Simulation summary

amorphous HfO₂ film surface with an areal OH density of 6.7/nm², reaction O-H* + HfI4 → O-HfI3* + HI at a full inhibitor layer of butylphosphonic acid (bound by BuPO3H2 + OH* → PC4H10O3* + H2O; 3.3 per nm²), less one molecule per cell,, 1.19 nm² cell
functional: r²SCAN+rVV10
remark: not checked against measurements; from a constrained structure, not a true saddle; one patch of a glass that a learned potential made; the products lie above the transition state
TS energy relative to separated reactants: -0.57 eV
transition-state energy difference between the inhibited and uninhibited surfaces (inhibited − uninhibited, each at its best site): 1.57 eV

bare W(110) surface, reaction Hf(NMe2)4 → Hf(NMe2)3* + NMe2* (Hf(NMe2)4 = tetrakis(dimethylamido)hafnium) at a full inhibitor layer of 1,3-dimethylimidazol-2-ylidene (bound by IMe → C5H7N2* + ½ H2; 3.4 per nm²), less one molecule per cell,, 1.48 nm² cell
functional: rev-vdW-DF2//r²SCAN+rVV10
remark: not checked against measurements
TS energy relative to separated reactants: 1.20 eV
activation energy Ea referenced to the adsorbed state: 2.05 eV
transition-state energy difference between the inhibited and uninhibited surfaces (inhibited − uninhibited, each at its best site): 4.20 eV
ΔE_rxn (separated reactants → adsorbed products): 0.84 eV

amorphous SiO2 with 4.1 OH per nm², reaction [C4H11O2Si]* + Mo(CO)6 → [C4H11O2Si]Mo(CO)5* + CO at a full inhibitor layer of butyltrihydroxysilane (bound by Si(nBu)(OH)3 + H* → SiC4H11O2* + H2O; 2.8 per nm²), less one molecule per cell,, 1.45 nm² cell
functional: rev-vdW-DF2//r²SCAN+rVV10
remark: not checked against measurements; one patch of a glass that a learned potential made; the slab has a lower form
TS energy relative to separated reactants: 0.72 eV
activation energy Ea referenced to the adsorbed state: 1.38 eV
ΔE_rxn (separated reactants → adsorbed products): 0.30 eV
reaction energy from the separated reactants to the separated products: 0.30 eV

amorphous Si3N4 with 4.3 NH2 and 4.3 NH per nm², reaction N-H* + MoCl5 → N-MoCl4* + HCl at a full inhibitor layer of acetylacetone (enol) (bound by Hacac + NH2* → C5H7O2* + NH3; 3.4 per nm²), 1.16 nm² cell
functional: optB88-vdW//r²SCAN+rVV10
remark: not checked against measurements; from a constrained structure, not a true saddle; its edge-sharing tetrahedra may be unusually reactive; one patch of a glass that a learned potential made; the slab has a lower form
TS energy relative to separated reactants: 4.71 eV
activation energy Ea referenced to the adsorbed state: 6.26 eV
transition-state energy difference between the inhibited and uninhibited surfaces (inhibited − uninhibited, each at its best site): 5.73 eV

bare Ru(0001) surface, reaction Ru(tmm)(CO)3 → C7H5O3Ru* + H* (by C-H scission; Ru(tmm)(CO)3 = tricarbonyl(trimethylenemethane)ruthenium) at a full inhibitor layer of hexanethiol (bound by HexSH → C6H13S* + ½ H2; 5.7 per nm²), less one molecule per cell,, 1.57 nm² cell
functional: rev-vdW-DF2//r²SCAN+rVV10
remark: not checked against measurements
TS energy relative to separated reactants: 1.05 eV
activation energy Ea referenced to the adsorbed state: 1.55 eV
transition-state energy difference between the inhibited and uninhibited surfaces (inhibited − uninhibited, each at its best site): 4.08 eV
ΔE_rxn (separated reactants → adsorbed products): 0.50 eV

amorphous TiO₂ film surface with an areal OH density of 4.1/nm², reaction O-[C4H12NSi]* + Hf(NMe2)4 → O-Hf(NMe2)3* + [C4H12NSi]NMe2* (Hf(NMe2)4 = tetrakis(dimethylamido)hafnium) at a full inhibitor layer of bis(dimethylamino)dimethylsilane (bound by SiMe2(NMe2)2 + H* → SiC4H12N* + C2H7N; 2.0 per nm²), 1.46 nm² cell
functional: rev-vdW-DF2//r²SCAN+rVV10
remark: not checked against measurements; from a constrained structure, not a true saddle; one patch of a glass that a learned potential made; the true top may be higher
TS energy relative to separated reactants: 0.40 eV
activation energy Ea referenced to the adsorbed state: 1.15 eV

amorphous carbon-doped silicon oxide (SiCOH) with a methyl/Si molar ratio of one third (represented by Si₃₀C₁₀O₅₅H₃₀), reaction Si-O + HF → Si-F + H-O of one molecule with one Si-O bond, mean over 3 typical bonds
functional: r²SCAN+rVV10
remark: barely checked against measurements; the glass is a bond-switching model; probably about 0.2 eV too low, to judge by coupled cluster on molecules; at some sites a higher saddle may lie on the way
barrier height ΔE‡ relative to the infinitely separated molecule and glass: 0.95 eV
activation energy relative to the molecule's lowest-energy state next to the bond: 1.41 eV

amorphous Al2O3 with 7.2 OH per nm², reaction [C6H5O]* + MoO2Cl2 → Cl* + [C6H5O]MoO2Cl at a full inhibitor layer of phenol (bound by phenol + OH* → C6H5O* + H2O; 3.6 per nm²), 1.11 nm² cell
functional: r²SCAN+rVV10
remark: not checked against measurements; from a constrained structure, not a true saddle; one patch of a glass that a learned potential made; the products lie above the transition state; the slab has a lower form
TS energy relative to separated reactants: 0.15 eV

OH-covered Cu₂O(100) (5.6 bridging OH per nm²), a model for native Cu oxide, reaction HfCl4 → HfCl3* + Cl* at a full inhibitor layer of aniline (bound by aniline + OH* → C6H6N* + H2O; 4.2 per nm²), less one molecule per cell,, 1.43 nm² cell
functional: HSE06-D3(BJ)//r²SCAN+rVV10
remark: not checked against measurements; a lower path may exist; the top may be a constrained point on the way into the layer
TS energy relative to separated reactants: -0.73 eV
transition-state energy difference between the inhibited and uninhibited surfaces (inhibited − uninhibited, each at its best site): 0.55 eV

clean TiN (100) facet, reaction Mo(PhEt)2 → C16H19Mo* + H* (by C-H scission, on the surface's metal atoms; Mo(PhEt)2 = bis(ethylbenzene)molybdenum) at a full inhibitor layer of acetylacetone (enol) (bound by Hacac → C5H7O2* + ½ H2; 3.4 per nm²), less one molecule per cell,, 1.78 nm² cell
functional: optB88-vdW//r²SCAN+rVV10
remark: not checked against measurements; its electronic state is in doubt
TS energy relative to separated reactants: 1.16 eV
activation energy Ea referenced to the adsorbed state: 2.12 eV
transition-state energy difference between the inhibited and uninhibited surfaces (inhibited − uninhibited, each at its best site): 1.27 eV

ZrO₂ (amorphous), reaction Zr-O + H2 → Zr-H + H-O of one molecule with one Zr-O bond, mean over 3 typical bonds
functional: r²SCAN+rVV10
remark: barely checked against measurements; a learned potential made the glass; probably about 0.2 eV too low, to judge by coupled cluster on molecules; the search is unsure in glasses with a metal; at some sites the attacked bond doesn't fully break
barrier height ΔE‡ relative to the infinitely separated molecule and glass: 2.24 eV

H-precovered 4H-SiC(0001̄) surface with bilayer steps, bare only where the reaction needs open sites, reaction PH3(g) → PH2* + H* (dissociative adsorption) at two neighbouring atoms of a step's edge (bare Si and bare Si), 2.62 nm² cell
functional: ωB97M-V//r²SCAN+rVV10
remark: r2SCAN+rVV10 missed its lab check on barriers; a barrierless path may exist; a spin crossing wasn't calculated; a structure isn't fully relaxed; its electronic state is in doubt
transition state energy with respect to the isolated reactants: -0.61 eV